First-principles data

Crystal & System & Method & Remark & Isotropic part of the ¹¹⁵In hyperfine interaction [MHz] & ¹¹⁵In dipolar hyperfine coupling T (A∥ = A_iso + 2T) [MHz] \\
\hline
c-indium oxide & Zn_In–Zr_In complex, charge +1, spin 1/2, on the In site with 6 O at a mean 2.19 Å and the In site with 6 O at a mean 2.19 Å, about C1 symmetry, nucleus: In with 6 O at 2.14 to 2.27 Å, 2.27 Å from the atom with the most spin & hybrid DFT (HSE06) & the isotropic part lacks core polarization & -56.1 & -1.87 \\